Simulation summary

| Crystal | Space group | Case | Method | Remark | Result |
|---|---|---|---|---|---|
| CuSnAsS4 | Imma | hole carriers | r²SCAN+SOC | The undoped crystal's own electrons and holes change the coefficient by 10 μV/K or more up to 10¹⁸ per cm³ at 300 K, up to 10¹⁹ at 600 K and up to 10²⁰ at 900 K, and the second set's often at heavier doping and lower temperature too. Those values, of which some even have their sign reversed, hang on the gap, and on giving electrons and holes the same relaxation time. r2SCAN usually makes a gap too narrow. HSE06 gives these bands a gap of 0.66 eV | 900 K Seebeck coefficient when doped to 1e+18 carriers per cubic centimeter -87 μV K⁻¹; 900 K Seebeck coefficient when doped to 1e+19 carriers per cubic centimeter -50 μV K⁻¹; 900 K Seebeck coefficient when doped to 1e+20 carriers per cubic centimeter 216 μV K⁻¹; 900 K Seebeck coefficient when doped to 1e+21 carriers per cubic centimeter 159 μV K⁻¹ |
| Mg6SiO8 | Fm-3m | hole carriers | r²SCAN+SOC | - | 900 K Seebeck coefficient when doped to 1e+18 carriers per cubic centimeter 891 μV K⁻¹; 900 K Seebeck coefficient when doped to 1e+19 carriers per cubic centimeter 692 μV K⁻¹; 900 K Seebeck coefficient when doped to 1e+20 carriers per cubic centimeter 494 μV K⁻¹; 900 K Seebeck coefficient when doped to 1e+21 carriers per cubic centimeter 295 μV K⁻¹ |
| stibnite Sb2S3 | - | CB electrons | r²SCAN+SOC | - | 900 K Seebeck coefficient when doped to 1e+18 carriers per cubic centimeter -647 μV K⁻¹; 900 K Seebeck coefficient when doped to 1e+19 carriers per cubic centimeter -449 μV K⁻¹; 900 K Seebeck coefficient when doped to 1e+20 carriers per cubic centimeter -253 μV K⁻¹; 900 K Seebeck coefficient when doped to 1e+21 carriers per cubic centimeter -78 μV K⁻¹ |
| Bi3O4Cl | C2/c | CB electrons | r²SCAN+SOC | - | 900 K Seebeck coefficient when doped to 1e+18 carriers per cubic centimeter -629 μV K⁻¹; 900 K Seebeck coefficient when doped to 1e+19 carriers per cubic centimeter -432 μV K⁻¹; 900 K Seebeck coefficient when doped to 1e+20 carriers per cubic centimeter -242 μV K⁻¹; 900 K Seebeck coefficient when doped to 1e+21 carriers per cubic centimeter -95 μV K⁻¹ |
| YScIn2O6 | R3 | holes | r²SCAN+SOC | - | 900 K Seebeck coefficient when doped to 1e+18 carriers per cubic centimeter 884 μV K⁻¹; 900 K Seebeck coefficient when doped to 1e+19 carriers per cubic centimeter 686 μV K⁻¹; 900 K Seebeck coefficient when doped to 1e+20 carriers per cubic centimeter 488 μV K⁻¹; 900 K Seebeck coefficient when doped to 1e+21 carriers per cubic centimeter 290 μV K⁻¹ |
| Ca2In2O5 | Ima2 | CB electrons | HSE06+SOC | - | 900 K Seebeck coefficient when doped to 1e+18 carriers per cubic centimeter -506 μV K⁻¹; 900 K Seebeck coefficient when doped to 1e+19 carriers per cubic centimeter -310 μV K⁻¹; 900 K Seebeck coefficient when doped to 1e+20 carriers per cubic centimeter -134 μV K⁻¹ |
| La2Ti3O9 | P-1 | holes | r²SCAN+SOC | - | 900 K Seebeck coefficient when doped to 1e+18 carriers per cubic centimeter 807 μV K⁻¹; 900 K Seebeck coefficient when doped to 1e+19 carriers per cubic centimeter 609 μV K⁻¹; 900 K Seebeck coefficient when doped to 1e+20 carriers per cubic centimeter 411 μV K⁻¹; 900 K Seebeck coefficient when doped to 1e+21 carriers per cubic centimeter 216 μV K⁻¹ |
| ZnSO4·H2O | C2/c | electrons | r²SCAN+SOC | - | 900 K Seebeck coefficient when doped to 1e+18 carriers per cubic centimeter -548 μV K⁻¹; 900 K Seebeck coefficient when doped to 1e+19 carriers per cubic centimeter -351 μV K⁻¹; 900 K Seebeck coefficient when doped to 1e+20 carriers per cubic centimeter -167 μV K⁻¹ |
| Cs2KAl3F12 | R-3m | hole carriers | r²SCAN+SOC | The holes are so heavy that they may hop rather than move in bands, which the calculation assumes | 900 K Seebeck coefficient when doped to 1e+18 carriers per cubic centimeter 928 μV K⁻¹; 900 K Seebeck coefficient when doped to 1e+19 carriers per cubic centimeter 729 μV K⁻¹; 900 K Seebeck coefficient when doped to 1e+20 carriers per cubic centimeter 531 μV K⁻¹; 900 K Seebeck coefficient when doped to 1e+21 carriers per cubic centimeter 332 μV K⁻¹ |
| Bi2S3 | C2/m | hole carriers | r²SCAN+SOC | The undoped crystal's own electrons and holes change the coefficient by 10 μV/K or more up to 10¹⁹ per cm³ at 600 K and up to 10²⁰ at 900 K, and the second set's often at heavier doping and lower temperature too. Those values, of which some even have their sign reversed, hang on the gap, and on giving electrons and holes the same relaxation time. r2SCAN usually makes a gap too narrow. HSE06 gives these bands a gap of 0.62 eV | 900 K Seebeck coefficient when doped to 1e+18 carriers per cubic centimeter -133 μV K⁻¹; 900 K Seebeck coefficient when doped to 1e+19 carriers per cubic centimeter 70 μV K⁻¹; 900 K Seebeck coefficient when doped to 1e+20 carriers per cubic centimeter 269 μV K⁻¹; 900 K Seebeck coefficient when doped to 1e+21 carriers per cubic centimeter 120 μV K⁻¹ |
| Bi6MoO12 | R-3 | hole carriers | HSE06+SOC | - | 900 K Seebeck coefficient when doped to 1e+18 carriers per cubic centimeter 718 μV K⁻¹; 900 K Seebeck coefficient when doped to 1e+19 carriers per cubic centimeter 520 μV K⁻¹; 900 K Seebeck coefficient when doped to 1e+20 carriers per cubic centimeter 324 μV K⁻¹; 900 K Seebeck coefficient when doped to 1e+21 carriers per cubic centimeter 141 μV K⁻¹ |
| silinaite (NaLiSi2O5·2H2O) | - | CB electrons | HSE06+SOC | - | 900 K Seebeck coefficient when doped to 1e+18 carriers per cubic centimeter -552 μV K⁻¹; 900 K Seebeck coefficient when doped to 1e+19 carriers per cubic centimeter -355 μV K⁻¹; 900 K Seebeck coefficient when doped to 1e+20 carriers per cubic centimeter -170 μV K⁻¹ |